[r²SCAN] ZrPd₂ (I4/mmm): crystallographic density Dx = 9.80 g/cc, signed distance to the hull of all other phases (positive above) = 12 meV atom⁻¹, E_coh = 5.42 eV/atom, DOS at EF = 0.58 per eV per atom
[r²SCAN] NiIn₂ (I4/mcm): atomic volume = 18.5 Å^3/atom
[r2SCAN+rVV10] AuIn(010) surface (Cmcm): surface formation energy = 0.92 J/m2
[GGA-PBE] BaLa₂Au₃Ge₃ (P-6m2), spin polarization neglected: formation energy per atom = -0.82 eV/atom